First-principles data

Q: What does DFT-LDA give for the (110) surface of MgRuIrGe (F-43m) (8.5 Å film) (remark: doubtful: it includes the strain energy of another functional's geometry)?
A: The surface energy γ is 2.00 J/m^2.

Q: What does DFT-LDA give for rhombohedral TaWS<sub>4</sub> (R3m)?
A: The density of states within about 0.4 eV of the Fermi energy is 0.345 states/eV per atom.